Calculated properties

Formula, Symmetry, Method, Remark, Result
BaO₆Sr₂Zn₃, C2, HISS, -, hole mass (harmonic mean over directions) 1.934 m_e; shear modulus (Hill average) 37.38 GPa; Young's modulus (Hill average) 100.0 GPa; highest zone-centre vibration of the computed cell 667.9 cm⁻¹; energy of mixing from BaZnO2 and SrZnO2 in the P3121 structure 1.685 meV/atom; Poisson's ratio (Hill average) 0.338
BaMg₂O₈P₂, R3̄, r²SCAN, -, hole mass (harmonic mean over directions) 2.219 m_e
Cu2CdZrS2Se2, Fmm2, WC, doubtful, hole mass (harmonic mean over directions) 1.054 m_e
C₂O₄RbS₂Sc, P1̄, mBEEF, -, hole mass (harmonic mean over directions) 1.821 m_e
Ba₂CdH₆, Fm3̄m, PBEsol+D3(BJ), -, hole mass (harmonic mean over directions) 0.276 m_e; shear modulus (Hill average) 28.94 GPa; Young's modulus (Hill average) 70.87 GPa; elastic constant C11 78.93 GPa; elastic constant C12 24.81 GPa
AcCs₂LaOS₃, Pm, BLYP, -, hole mass (harmonic mean over directions) 0.973 m_e
CaGa2O4, Cmcm, TASK, -, hole mass (harmonic mean over directions) 1.373 m_e
BrCaI₂K, Cmcm, optB88-vdW, -, hole mass (harmonic mean over directions) 1.051 m_e
F₆MnNbRb₂, Fm3̄m, r²SCAN, doubtful, hole mass (harmonic mean over directions) 8.568 m_e
H2InI3Br2, P1, r²SCAN+D4, doubtful, hole mass (harmonic mean over directions) 2.244 m_e
AlGaHgSeTe₃, P1, PBEsol+D3(BJ), -, hole mass (harmonic mean over directions) 0.187 m_e
HfZrPt2S6Se2, Cm, r²SCAN+D3(BJ), doubtful, hole mass (harmonic mean over directions) 1.157 m_e